Task: estimate the r²SCAN result for CaRu3B2 (space group P6/mmm).
Answer: mean atomic volume 13.2 A^3/atom

Q: What does r²SCAN give for Ac5As2O10Cl (space group C2/m)?
A: The mean atomic volume is 18.4 A^3/atom.